DFT results

PBE+D3(BJ) run on zinc-blende lithium iodide (remark: doubtful: it includes the strain energy of another functional's geometry) finished: energy difference ΔE vs. the rock salt (B1) structure = 31.64 meV/atom